Computed values

Calculations on tetragonal Li$_{4}$Sc$_{3}$ (I4/mmm) with r2SCAN yield an elastic stiffness constant C$_{33}$ of 37.64 GPa, an elastic stiffness constant C$_{44}$ of 22.40 GPa, a Hill-averaged Poisson ratio of 0.251, a v$_{L}$ (polycrystal) of 5.350 km/s, a transverse wave speed c$_{T}$ in a polycrystalline solid of 3.085 km/s and a Debye temperature from elastic constants of 366.9 K. With PBEsol, we obtain for monoclinic InSb (C2/m) a formation energy per atom of 0.07 eV/atom. As measured, InSb (F-43m) has a formation enthalpy of -7.44 kcal/mol (298 K). With HSE06, we obtain for tetragonal ZnPbSe$_{2}$ (I$\bar{4}$2d) a computed E$_{g}$^dir of 1.884 eV. Calculations on RaVSeO6 (#149) (at 6 GPa) with r2SCAN yield a density of states within about 0.2 eV of the Fermi energy of 0.225 states/eV per atom. Calculations on FeIr3Ni2 (Cmmm) with PBEsol yield a v$_{L}$ (polycrystal) of 5.462 km/s, a transverse wave speed c$_{T}$ in a polycrystalline solid of 3.027 km/s and a Debye temperature from elastic constants of 434.1 K. With HSE06, we obtain for SnGe6Se3Te4 (R3m) (+1.5% biaxial strain in the (0001) plane) a computed E$_{g}$^dir of 0.620 eV. Calculations on tetragonal ZnPt$_{5}$Fe$_{2}$ (I4/mmm) (spin-unpolarized) with mBEEF yield a density of states within about 0.4 eV of the Fermi energy of 1.032 states/eV per atom and an E − E$_{FM}$ (reference started ferromagnetic) of 1201 meV per Fe atom. With HSE06, we obtain for monoclinic GaIn$_{3}$P$_{3}$Sb (Cm) ([010] axis strained uniaxially by -1.5%) a computed E$_{g}$ of 0.18 eV. Calculations on CaScAu (P-62m) with HSE06 yield a formation energy per atom of -0.34 eV/atom. With PBEsol, we obtain for InScZnO4 (R3m) a m$_{h}$* (harmonic average over directions) of 1.905 m0. Calculations on rhombohedral InAlS$_{3}$ (R3m) with RPA@r²SCAN yield a formation energy per atom of -1.06 eV/atom. Calculations on tetragonal LiNa$_{2}$PSe$_{4}$ (I$\bar{4}$) with PET-OMat-S (machine-learned potential) yield a shear modulus (VRH average) of 7.93 GPa, a Young's modulus (Voigt–Reuss–Hill average) of 21.30 GPa, an elastic stiffness constant C$_{11}$ of 42.50 GPa, an elastic stiffness constant C$_{12}$ of 14.08 GPa, an elastic stiffness constant C$_{13}$ of 18.54 GPa and an elastic stiffness constant C$_{33}$ of 23.20 GPa.